First-principles data

crystal, symmetry, case, functional, remark, result
Rb3AuI2 (rubidium gold iodide), I4/mmm, -, WC, doubtful, directionally averaged hole effective mass (harmonic mean) 1.940 mₑ
Rb2KCu3As2, R-3m, -, MS1, -, directionally averaged hole effective mass (harmonic mean) 1.085 mₑ
ZrBrCl, R3m, "ultrathin sheet, 1-layer", r2SCAN+D3(BJ), -, directionally averaged hole effective mass (harmonic mean) 0.451 mₑ
Mo4Te5S3, Cm, -, SG4, -, directionally averaged hole effective mass (harmonic mean) 1.781 mₑ
MnAlSi, Pnma, -, SCAN+rVV10, -, directionally averaged hole effective mass (harmonic mean) 1.207 mₑ
Al3In2P2As3, Imm2, -, DFT (PBEsol), -, directionally averaged hole effective mass (harmonic mean) 0.204 mₑ; Voigt–Reuss–Hill shear modulus 35.43 GPa; VRH-averaged elastic modulus E 91.02 GPa; Poisson's ratio (Voigt–Reuss–Hill average) 0.285; Vickers hardness predicted by an empirical model 5.350 GPa
ScNaNb2O7 (scandium sodium niobium oxide), C2, -, DFT (PBEsol), doubtful, directionally averaged hole effective mass (harmonic mean) 3.104 mₑ
Ga2In2Se3Te, Pm, -, AK13, -, directionally averaged hole effective mass (harmonic mean) 0.477 mₑ
GaCl (gallium chloride), C2/m, "ultrathin sheet, 4 ML", r2SCAN+D4, -, directionally averaged hole effective mass (harmonic mean) 0.113 mₑ
B2CS, I-42d, -, r2SCAN+rVV10, -, directionally averaged hole effective mass (harmonic mean) 0.325 mₑ
LaHCl2, Cmcm, -, r2SCAN meta-GGA, doubtful, directionally averaged hole effective mass (harmonic mean) 2.497 mₑ
Sn2GeCl8, P21/c, -, r2SCAN meta-GGA, -, directionally averaged hole effective mass (harmonic mean) 1.096 mₑ
Al6NP3As2, Pm, -, r2SCAN meta-GGA, -, directionally averaged hole effective mass (harmonic mean) 0.321 mₑ
WLiNa2O3F3, R3, -, r2SCAN meta-GGA, doubtful, directionally averaged hole effective mass (harmonic mean) 5.401 mₑ
Li2TeCl6, P-31m, -, rVV10, -, directionally averaged hole effective mass (harmonic mean) 1.473 mₑ; Voigt–Reuss–Hill shear modulus 9.74 GPa; VRH-averaged elastic modulus E 24.84 GPa; single-crystal elastic constant C11 45.28 GPa; single-crystal elastic constant C12 13.69 GPa
InSn2SbTe5, P21, "ultrathin sheet, 2 ML", r2SCAN meta-GGA, "doubtful: differences from other cells or methods may come from unequal k-meshes, smearings or other settings", directionally averaged hole effective mass (harmonic mean) 0.247 mₑ